First-principles data

- Si(111), with one OH on each top Si atom, etch step (*Si)3Si(OH) + HF(g) → (*Si)2SiF(OH) + *SiH (HF breaking the Si-Si back bond), 1.15 nm² cell: HSE06-D3(BJ)//r2SCAN+rVV10 (remark: its k-points omit Γ, so the gap may be too wide) theoretical band gap of the thin slab before the reaction step, including surface states 1.74 eV, E_HOMO (slab, before reaction, vs. vacuum) -4.92 eV, E_LUMO − E_vac of the slab before reaction -3.18 eV, theoretical band gap of the thin slab with adsorbed products, including surface states 1.82 eV
- hydroxylated α-cristobalite SiO2(101) (single silanols, 4.9 OH/nm²), reaction Ga-O-H* + InMe3 → Ga-O-InMe2* + CH4 (next cycle's ligand exchange; following O-H* + GaMe3 → O-GaMe2* + CH4 and then O-GaMe2* + H2O → O-GaMe(OH)* + CH4 and then O-GaMe(OH)* + H2O → O-Ga(OH)2* + CH4; the grafted Ga is bonded to one O and one OH of the surface), simulation cell of area 1.63 nm²: HSE06-D3(BJ)//r2SCAN+rVV10 (remark: the reference surface relaxed to a lower form; the starting fragment isn't quite the equation's) theoretical thin-slab band gap including surface states before the reaction 7.13 eV, pre-reaction HOMO level of the slab relative to E_vac -8.66 eV, vacuum-referenced LUMO level of the slab prior to the reaction -1.54 eV, theoretical energy gap of the thin slab including surface states at the reaction's saddle point 5.67 eV, theoretical final-state band gap Eg of the thin slab (with surface states, without any gas-phase product) 5.84 eV, highest occupied level of the slab relative to the vacuum level after the reaction and removal of any gaseous product -7.13 eV